- Ca2Ag8BiSb (space group P-4m2): MACE-MPA-0 (machine-learned potential) bulk modulus B0 56 GPa
- CdLa2MnO6 (space group R-3): MACE-MPA-0 (machine-learned potential) bulk modulus B0 129 GPa
- Zr6CSb (space group R-3): HSE06 bulk modulus B0 117 GPa
- Sc2SSe2 (space group R3m): vdW-DF2 bulk modulus B0 32 GPa
- ZnAl4As4S (space group R3m): HSE06 bulk modulus B0 74 GPa
- TaZn3 (space group I4/mmm): MACE-MPA-0 (machine-learned potential) bulk modulus B0 142 GPa
- Ti4Mn (space group I4/m): PBEsol bulk modulus B0 134 GPa
- Sr2ZnGeN (space group P2_1/m): HSE06 bulk modulus B0 49 GPa
- Ni3Au8 (space group C2/m): SevenNet-0 (machine-learned potential) bulk modulus B0 139 GPa
- Ir4Co5Ni (space group P4/mmm): SevenNet-0 (machine-learned potential) bulk modulus B0 226 GPa
- ordered Mg0.5Hg0.5S (space group Pmc2_1): SevenNet-l3i5 (machine-learned potential) bulk modulus B0 47 GPa
- LiInGa4Se8 (space group P-42m): PBEsol bulk modulus B0 34 GPa
- Na2TlAsO4 (space group I-42m): SevenNet-l3i5 (machine-learned potential) bulk modulus B0 42 GPa
- HfIr7 (space group Fm-3m): PBEsol bulk modulus B0 345 GPa
- Ag7In (space group Pmmm): PBEsol bulk modulus B0 109 GPa
- PdInF6 (space group P2_1/c): PET-MAD-S 1.6 (machine-learned potential) bulk modulus B0 33 GPa
- NiAu5Ga2Bi2 (space group P3m1): PET-OMat-S (machine-learned potential) (remark: doubtful: it relaxed to a cell whose proportions differ from the given one's by over 8%) bulk modulus B0 59 GPa
- ordered Ta0.5Nb0.5Mo (space group Pmmm): PBEsol bulk modulus B0 237 GPa
- PtSbSe (space group Pmn2_1): PET-OMAD-S (machine-learned potential) bulk modulus B0 101 GPa
- IrGa4Al (space group I4/mcm): PBEsol bulk modulus B0 110 GPa
- PtPd (space group Pmmn): EAM (force field) bulk modulus B0 265 GPa
- Pd7Tl (space group Fm-3m): PBEsol bulk modulus B0 184 GPa
- Y2CoMnCSi2 (space group Cm): SevenNet-0 (machine-learned potential) bulk modulus B0 121 GPa
- GaB2NP2 (space group P3m1), in the GaB2NAs2 lattice: HSE06 bulk modulus B0 109 GPa